First-principles data

compound; symmetry; system; method; remark; result
PbSnTe2; Pmma; +1% biaxial strain in the (001) plane, other dimensions held; LAK; doubtful; D(E) averaged from about 0.2 eV below to about 0.2 eV above EF 0.054 states/eV per atom
germanium carbide; Cm; +1.2% uniaxial deformation along [010]; DFT (PBEsol); -; "D(E) averaged from about 0.2 eV below to about 0.2 eV above EF 0.160 states/eV per atom; E_strain 1.417 meV/atom; tension-positive uniaxial stress 3.601 GPa"